Calculated properties

Formula, Space group, Case, Functional, Bulk modulus K [GPa]
ZrW₅N₆, "C2/m, No. 12", -, MACE-MPA-0 (machine-learned potential), 338
PbGe, F-43m, on the lattice of SnGe, GGA-PBE, 58
LiAg2Sn, Pm-3m, -, GGA-PBEsol, 70
RhNi2AgAl4, P4/mmm, -, PET-OMat-S (machine-learned potential), 146